Calculated properties

diffusion of the O self-interstitial along the (10-14) twin boundary in corundum Al2O3, charge state 0 by DFT (r2SCAN) (remark: this method missed its lab check) → E_seg relative to the same defect in bulk Al2O3 (negative = bound) -2.12 eV